- a single W adatom on one layer of pseudomorphic Pt on W(110): transition-state theory on r2SCAN+rVV10 (remark: not checked against measurements; the added element's arrangement is assumed; the prefactor is assumed, and may be tenfold off) kex per path, adatom ↔ surface atom (T = 25 °C) 280 s⁻¹, kex per path, adatom ↔ surface atom (T = 100 °C) 30000 s⁻¹, kex per path, adatom ↔ surface atom (T = 250 °C) 5.9e+06 s⁻¹, kex per path, adatom ↔ surface atom (T = 400 °C) 1.1e+08 s⁻¹
- gaseous BOCl, name: chlorooxoboron: ωB97M-V//ωB97X-D3(BJ) cation energy change on optimisation from the neutral molecule's geometry -0.32 eV